According to r2SCAN, LuPd2 (space group I4/mmm) has a formation energy of -0.82 eV atom⁻¹.

According to r²SCAN+rVV10, monoclinic TiNb12Se25 (space group Pm) has an E_exf of 6.9 meV/Å².

According to the study of doping limits (r²SCAN+rVV10, against HSE06's band edges), rhombohedral ordered Hg0.2Zn0.8Te (space group R3m) has a Fermi-level limit for hole doping, measured upward from the top of the valence band of -0.56 eV and an n-type doping limit below the conduction band minimum of 0.67 eV.

According to HSEsol, cubic CsPb26Se26F (space group Fm-3m) has a formation energy of -0.66 eV atom⁻¹.

According to r2SCAN, the neutral point defect v_O in monoclinic Ni4VW3O16 (space group P2) (μ_O at the O-rich limit) has an energy of formation of 0.55 eV.

According to r²SCAN+U+rVV10, triclinic Ni(HNO3)(NO3)2 (space group P1) has a formation energy of -0.55 eV atom⁻¹.

At the HSE06 level, LaTaO4 (space group Cmc21) shows a calculated Eg^dir of 5.19 eV, a calculated Eg (with SOC) of 4.99 eV, a density ρ of 7.76 g cm⁻³ and an energy relative to the most stable decomposition products of 7 meV atom⁻¹.

At the r2SCAN level, the neutral point defect V_Al in orthorhombic Mn5Al2B2 (space group Cmce) shows a ΔM_tot per vacancy of 0.66 μB.

At the HSE06 level, monoclinic ordered Hf0.5Zr0.5Te0.5Se1.5 (space group C2/m) shows a calculated Eg^dir of 0.55 eV, a calculated Eg (with SOC) of 0.25 eV, a density ρ of 5.90 g cm⁻³ and an energy relative to the most stable decomposition products of 12 meV atom⁻¹.

According to r²SCAN+rVV10, triclinic ordered Zn2In1.5Ga1.5As3Te2 (space group P1) has a volume per atom of 26.3 Å3/atom.

According to r2SCAN, the tetragonal Ti4CuAl11 (2 1 1) surface (space group I4/mmm) has a surface formation energy of 1.68 J/m^2.

According to r2SCAN, rhombohedral K2BiNbO6 (space group R3) has a density ρ of 4.87 g cm⁻³, an energy relative to the most stable decomposition products of 55 meV atom⁻¹ and an E_coh of 4.72 eV atom⁻¹.

At the HSE06+D3 level, orthorhombic TlIn2O3(OH)3 (space group Pmn2_1) shows a magnetization M of 0.00 μB per atom.

According to r2SCAN, the tetragonal Ca5Au2Sb (1 0 2) surface (space group I4/mcm) has a surface formation energy of 0.63 J/m^2.

According to r²SCAN+rVV10, rhombohedral tin sesquioxide (Sn2O3) (space group R-3) has a density ρ of 5.64 g cm⁻³, an energy relative to the most stable decomposition products of 85 meV atom⁻¹ and an E_coh of 4.77 eV atom⁻¹.

According to r²SCAN+rVV10, harmonic, orthorhombic MgSnS2 (space group Pnma) has a r2SCAN-calculated lowest optical vibrational frequency at Γ (minus sign for imaginary modes) of 29 cm-1, a frequency of the top phonon branch at Γ at the r2SCAN level, ignoring LO-TO splitting of 417 cm-1, a DFT (r2SCAN) frequency of the lowest-lying period-doubling lattice mode (imaginary taken as negative) of 21 cm-1, a max. imag. phonon freq. (r2SCAN, listed as negative, 0 if none) of 0 cm-1, a maximum phonon energy ħω_max (r²SCAN) of 417 cm-1 and an average phonon frequency (r2SCAN) of 196 cm-1.

According to DD-r²SCANH with spin-orbit coupling, orthorhombic ScInSe3 (space group Cmc2_1) has a minimum direct energy gap less the fundamental gap with the dielectric-dependent hybrid DD-r²SCANH of 0.13 eV.

According to r²SCAN+rVV10, Li2NdCuOSeS (space group P4/nmm) (remark: 4f moments left out) has a magnetization M of 0.00 μB per atom.

According to r2SCAN, cubic PaGe (space group Fm-3m) has a formation energy of -0.52 eV atom⁻¹.

According to r2SCAN, the tetragonal Ti6MnCu4Cd2 (0 0 1) surface (space group I4/mmm) (without spin polarization) has a surface formation energy of 0.75 J/m^2.

At the r2SCAN level, the (01-12) surface of ZnHfO3 (space group R-3c) shows a surface formation energy of 1.33 J/m^2.

According to HSE06, Bi2HgO4 (space group P21/c) has a calculated Eg^dir of 3.16 eV.

At the r²SCAN+U level, LiSr7Cu24O32 (space group Cmm2) shows a formation energy of -1.31 eV atom⁻¹.

At the r2SCAN level, orthorhombic lithium carbide (Li2C2) (space group Immm) shows a density ρ of 1.35 g cm⁻³, an energy relative to the most stable decomposition products of 11 meV atom⁻¹ and an E_coh of 4.67 eV atom⁻¹. In experiments on it, the density is 1.31 g/cm³ (orthorhombic, X-ray).

According to DD-RSH-CAM with spin-orbit coupling, NaSn2I5 (space group Cmcm) has a calculated E_gap of 2.08 eV.

At the r2SCAN level, monoclinic NdCu2O4 (space group C2/c) (remark: 4f moments left out) shows a maximum local magnetic moment of 0.56 μB, a saturation magnetization of 0.00 T and an energy of the lowest non-ferromagnetic order relative to the ferromagnetic state of -2 meV per magnetic atom.

According to r2SCAN, orthorhombic Sc2Pt (space group Pnma) has a calculated E_gap of 0.00 eV.

At the r2SCAN level, W5Al8 (space group I4/m) shows a density ρ of 9.45 g cm⁻³, an energy relative to the most stable decomposition products of 194 meV atom⁻¹, an E_coh of 5.25 eV atom⁻¹ and a DOS(EF) of 0.47 per eV per atom.

At the r2SCAN level, AlTiNbO6 (space group I4) shows a modulus of rigidity of 42 GPa and a modulus of elasticity of 112 GPa.

According to r2SCAN, antiperovskite Ni3InN has a formation energy of -0.14 eV atom⁻¹.

At the r²SCAN+D4 level, the (100) surface of AlTe3 (space group Ibam) shows a WF of 5.07 eV.

According to r²SCAN+rVV10, TlGd4Al3Ta2O16 (space group P21/c) has a formation energy of -3.39 eV atom⁻¹.